m-ZrO2, zirconium-site magnesium paired with zirconium-site niobium, charge -2, spin 1/2, about C1 symmetry, nucleus: O with 3 Zr at 2.15 to 2.26 Å and 1 Nb at 2.21 Å, 2.21 Å from the atom with the most spin
functional: DD-PBE0 on HSE06 geometries
isotropic part of the ¹⁷O hyperfine tensor: 1.20 MHz
A_dip(¹⁷O) (A∥ = A_iso + 2A_dip): -2.84 MHz
¹⁷O quadrupole coupling constant: -0.89 MHz
Voronoi spin population of the atom: 0.027 electrons